Task: estimate the TASK result for a Zn vacancy with added 2 H near the interface of amorphous Al2O3 on ZnO(11-20) (2.3 Å from interface 1 on the ZnO side) (remark: one site in one model; shallow levels aren't counted).
Answer: stable charge state across the ZnO band gap 0.00 e